[PBEsol] HfPtSi (Pnma), neutral H_i defect, 24-atom supercell: largest shift of a host atom = 0.115 Å
[PBE] ordered Mg0.75Cd0.25Te (P-43m), neutral Te_i defect, 32-atom supercell: largest shift of a host atom = 1.447 Å
[PBEsol] CsBe2BO3F2 (R32), neutral Be_i defect, 36-atom supercell: largest shift of a host atom = 1.196 Å
[LDA] Li5ScN2Te (P4/mmm), neutral Li_i defect, 36-atom supercell: largest shift of a host atom = 0.991 Å